Calculated properties

[r2SCAN] Al1 Mg1 Sn1 (I4/mmm, #139): ΔEf = 0.03 eV atom⁻¹
[HSE06+D3] C1 F2 Pr2 (P-3m1, #164): ΔEf = -2.41 eV atom⁻¹
[r2SCAN] Ag1 Al3 Zr12 (P4/mmm, #123): ΔEf = -0.22 eV atom⁻¹
[r2SCAN+rVV10] Cd1 Mg1 Te4 Zn2 (I-4, #82): ΔEf = -0.64 eV atom⁻¹
[r2SCAN+rVV10] Al3 Ca2 Ge1 (R-3m, #166): ΔEf = -0.42 eV atom⁻¹
[r2SCAN] As2 Fe2 K1 (I4/mmm, #139): ΔEf = -0.40 eV atom⁻¹
[HSE06] Ge1 Li2 O4 Zn1 (Pc, #7): ΔEf = -1.95 eV atom⁻¹
[r2SCAN] Co4 Fe1 Ni7 (P4/mmm, #123): ΔEf = -0.04 eV atom⁻¹
[vdW-DF3-opt2] 1T-SiTe2 (P-3m1): ΔEf = 0.06 eV atom⁻¹
[r2SCAN] B2 Cr2 Si1 (Cmmm, #65): ΔEf = -0.32 eV atom⁻¹
[r2SCAN+rVV10] grossular garnet Ca3Al2Si3O12: ΔEf = -3.38 eV atom⁻¹ [expt.: formation enthalpy -6636.3 kJ/mol (grossular, 298.15 K)]
[r2SCAN] Hf3 N1 P1 (Cmcm, #63): ΔEf = -1.47 eV atom⁻¹
[r2SCAN+D4] rhombohedral Bi (R-3m, #166): ΔEf = 0.00 eV atom⁻¹
[r2SCAN] O7 Ta2 Th1 (C2/m, #12): ΔEf = -3.44 eV atom⁻¹
[r2SCANh] ZnAlAsS (Pca21): ΔEf = -0.83 eV atom⁻¹
[HSE06] Cu1 P3 Si2 (Cc, #9): ΔEf = -0.27 eV atom⁻¹
[r2SCAN] changchengite (BiIrS): ΔEf = -0.34 eV atom⁻¹
[r2SCAN] Ga3 Hf3 Nb2 (P63/mcm, #193): ΔEf = -0.54 eV atom⁻¹
[r2SCAN] half-Heusler MnPtSn: ΔEf = -0.55 eV atom⁻¹
[r2SCAN] K2 O2 Pd1 (Immm, #71): ΔEf = -1.20 eV atom⁻¹
[r2SCAN] P2 Pt1 Si3 (P1, #1): ΔEf = -0.46 eV atom⁻¹
[r2SCAN] hexagonal antiperovskite Ba3BiN: ΔEf = -1.04 eV atom⁻¹
[r2SCAN] elpasolite Cs2LiTmCl6: ΔEf = -2.47 eV atom⁻¹
[HSE06] Ca2 Ge7 O16 (P-4b2, #117): ΔEf = -2.00 eV atom⁻¹
[HSE06] θ-Al2O3 (C2/m, #12): ΔEf = -3.13 eV atom⁻¹ [expt.: Al2O3 (corundum, R-3c): formation enthalpy -1675.7 kJ/mol (single crystal, 298.15 K, combustion calorimetry)]
[r2SCANh] Mg2SnGeN4 (Pmn21): ΔEf = -0.60 eV atom⁻¹
[r2SCAN] Ce4 Ge5 Si2 (P2/m, #10): ΔEf = -0.75 eV atom⁻¹
[r2SCAN] zinc-blende CdTe: ΔEf = -0.57 eV atom⁻¹ [expt.: formation enthalpy -24.33 kcal/mol (ZnS type, 298 K)]
[r2SCAN] Ag2 Si2 Sr1 (I4/mmm, #139): ΔEf = -0.31 eV atom⁻¹
[r2SCAN] ordered Sn0.25Ge0.5Si0.25 (P-4m2, #115): ΔEf = 0.07 eV atom⁻¹
[r2SCAN+rVV10] Sr2CoO3 (Immm): ΔEf = -2.45 eV atom⁻¹
[r2SCAN+U] Na2 Ni3 O5 (P-1, #2): ΔEf = -1.29 eV atom⁻¹